{"formula": "ordered In0.125Al0.875N", "sg": "Cm, No. 8", "case": "interstitial C atom, ordered alloy", "xc": "r2SCAN with HSE06 band edges", "remark": "a lower state may be missing; the host's gap may be too narrow", "(+2/+1) level relative to the valence band maximum [eV]": 1.92, "(+2/+1) level's depth below the conduction band minimum [eV]": 2.61, "(+1/0) level relative to the valence band maximum [eV]": 2.75, "donor ionization energy (+1/0) [eV]": 1.78, "acceptor ionization energy (0/-1) [eV]": 3.77, "(0/-1) level's depth below the conduction band minimum [eV]": 0.76}
{"formula": "zinc substituting for tin in a free-standing black-phosphorus-like puckered SnSe monolayer", "xc": "r2SCAN+rVV10", "remark": "the carrier is lower when delocalised; an unsure charge correction; such values missed their lab check", "(+2/0) level relative to the valence band maximum [eV]": -0.38, "(+2/0) level's depth below the conduction band minimum [eV]": 1.77, "(+2/0) charge transition level relative to the vacuum level [eV]": -5.03}
{"formula": "N_O in amorphous In-Ga-Zn-O (In:Ga:Zn = 2:1:2)", "case": "per-site values, averaged", "xc": "r²SCAN", "remark": "a learned potential made the glass; not checked against measurements, and a related check on crystals missed", "(+1/-1) level relative to the valence band maximum [eV]": 0.74}
{"formula": "zinc-blende ZnTe", "case": "interstitial Al atom", "xc": "G₀W₀@r2SCAN + r2SCAN+rVV10 relaxation energies", "remark": "a lower state may be missing; the guest may have taken a host atom's site; spin-orbit coupling matters here, and is left out; a charge may not be stable; not converged with the cell's size; not checked against measurements", "(+1/-1) level relative to the valence band maximum [eV]": 2.46}
{"formula": "Ti on W's site beside a vacancy of Se in free-standing monolayer 2H-WSe2", "xc": "rev-vdW-DF2", "remark": "such values missed their lab check", "acceptor ionization energy (0/-1) [eV]": 0.57, "(0/-1) level's depth below the conduction band minimum [eV]": 1.03, "(0/-1) charge transition level relative to the vacuum level [eV]": -4.75, "(-1/-2) level relative to the valence band maximum [eV]": 1.35, "(-1/-2) level's depth below the conduction band minimum [eV]": 0.25, "(-1/-2) charge transition level relative to the vacuum level [eV]": -3.97}
{"formula": "4H-SiC", "sg": "P63mc", "case": "As on Si's site next to a vacancy of C, on the hexagonal site of C and the hexagonal site of Si, net spin 0 μB at charge +1 and 1 μB at charge 0", "xc": "r²SCAN", "remark": "this method missed its lab check", "(+1/0) level relative to the valence band maximum [eV]": 1.63, "donor ionization energy (+1/0) [eV]": 0.98}
{"formula": "MgO", "sg": "Fm-3m, No. 225", "case": "interstitial Fe atom", "xc": "DD-RSH-CAM", "remark": "a lower state may be missing; less sure for a partly filled d or f shell; the host's gap may be too wide; this method missed its lab check", "acceptor ionization energy (0/-1) [eV]": 8.39, "(0/-1) level's depth below the conduction band minimum [eV]": 0.13}
{"formula": "InGaZnO4", "sg": "P2/m", "case": "Ir on Ga's site, with its cations ordered, in its lowest form at each charge", "xc": "r²SCAN", "remark": "not checked against measurements", "(+2/+1) level relative to the valence band maximum [eV]": 0.55, "shift per unit pressure of the (+2/+1) defect level measured from the valence band edge, E_T − E_V [meV/GPa]": -21, "pressure coefficient of the energy separation from the (+2/+1) level up to the CBM [meV/GPa]": 40}
{"formula": "cubic Y2O3", "case": "substitutional Na on the Y site, Wyckoff 8a site, 6-fold coordinated by O, mean neighbour distance 2.28 Å", "xc": "DD-RSH-CAM", "remark": "the host's gap may be too wide", "(-1/-2) level relative to the valence band maximum [eV]": 2.46, "(-1/-2) level's depth below the conduction band minimum [eV]": 4.62}
{"formula": "diamond-cubic Ge", "case": "vacancy–H complex (V(Ge)–H(i)), M_tot = 1 μ_B at q = -2, M_tot = 0 μ_B at q = -3", "xc": "HISS", "remark": "this method missed its lab check", "(-2/-3) level relative to the valence band maximum [eV]": 0.81, "(-2/-3) level's depth below the conduction band minimum [eV]": 0.25}
{"formula": "baddeleyite-type HfO2", "case": "F–H complex (F(O)–H(i)), 3-fold Hf-coordinated O site, mean distance 2.08 Å, total magnetic moment 0 μB for q = +2 and 1 μB for q = +1", "xc": "DD-r2SCAN", "remark": "one charge is never the lowest (negative U); the pair isn't bound at some charges", "(+2/+1) level relative to the valence band maximum [eV]": 5.83, "(+2/+1) level's depth below the conduction band minimum [eV]": 0.75}
{"formula": "monoclinic ZrO2", "sg": "P21/c", "case": "interstitial Pd", "xc": "r2SCAN with HSE06 band edges", "remark": "a lower state may be missing; less sure for a partly filled d or f shell; an unsure finite-size correction; a charge may not be stable; the host's gap may be too narrow", "(+3/+2) level relative to the valence band maximum [eV]": 0.54, "(+3/+2) level's depth below the conduction band minimum [eV]": 4.67}